First-principles data

| Compound | Space group | Functional | Result |
|---|---|---|---|
| InAgCa3 | Cmcm, no. 63 | r²SCAN | Bader volume averaged over Ca sites 18.9 Å^3; Bader volume averaged over Ag sites 43.6 Å^3; Bader volume averaged over In sites 49.8 Å^3 |
| AgPd7Ge2 | I4/mmm, no. 139 | r²SCAN | Bader volume averaged over Pd sites 17.1 Å^3; Bader volume averaged over Ag sites 15.6 Å^3; Bader volume averaged over Ge sites 12.5 Å^3 |
| TaFrN2 | I-42d, no. 122 | r²SCAN | Bader volume averaged over Fr sites 36.9 Å^3; Bader volume averaged over Ta sites 12.2 Å^3; Bader volume averaged over N sites 19.6 Å^3 |
| GaGeS3 | C2/m, no. 12 | r2SCAN+rVV10 | Bader volume averaged over Ga sites 13.4 Å^3; Bader volume averaged over Ge sites 12.7 Å^3; Bader volume averaged over S sites 27.5 Å^3 |
| MnCaLi2I6 | R3, no. 146 | r2SCAN+U+rVV10 | Bader volume averaged over Li sites 4.2 Å^3; Bader volume averaged over Ca sites 14.5 Å^3; Bader volume averaged over Mn sites 13.8 Å^3; Bader volume averaged over I sites 48.5 Å^3 |
| ZnPdLaGe2 | I-4m2, no. 119 | r²SCAN | Bader volume averaged over La sites 22.0 Å^3; Bader volume averaged over Pd sites 20.2 Å^3; Bader volume averaged over Zn sites 14.5 Å^3; Bader volume averaged over Ge sites 20.0 Å^3 |
| LaSbO | I4/mmm | r²SCAN | Bader volume averaged over La sites 21.2 Å^3; Bader volume averaged over Sb sites 34.9 Å^3; Bader volume averaged over O sites 16.4 Å^3 |
| Bi2Y4AsTe | P2/m, no. 10 | r2SCAN+rVV10 | Bader volume averaged over Y sites 16.9 Å^3; Bader volume averaged over Bi sites 43.0 Å^3; Bader volume averaged over As sites 36.6 Å^3; Bader volume averaged over Te sites 40.4 Å^3 |